Computed values

According to DFT (PBE), monoclinic Ge5STe4 [Cm] has a calculated band gap of 0.38 eV.